amorphous SiO2 with 2.1 OSiMe3 and 2.1 OH per nm², with adsorbed O3, coverage 0.69 per nm², reacted: CH3O3 (with CH3 from the surface, on Si) | ωB97M-V//r²SCAN+rVV10 (remark: not checked against measurements; one small patch, and a learned potential made the glass; the surface is metastable, as it has a lower form; other products may be lower) | energy of reactive adsorption from the gas phase, negative for exothermic adsorption -3.38 eV
EtSH adsorbed on bare Si(100), with buckled dimers (p(2×2)), coverage 0.85 per nm², reacted: split into C2H5S (on Si) and H (on Si), 1 S-H bond opened | ωB97M-V//r²SCAN+rVV10 (remark: the same calculation in r2SCAN+rVV10 missed its lab check; other products may be lower) | energy of reactive adsorption from the gas phase, negative for exothermic adsorption -2.87 eV